* MgHfIrAl (space group F-43m): HSE06 hybrid DFT lowest optical phonon at the zone centre (negative if imaginary) 142.0 cm⁻¹
* AgTaCl6 (space group R-3): rev-vdW-DF2 (remark: without LO-TO splitting) top optical phonon 368 cm⁻¹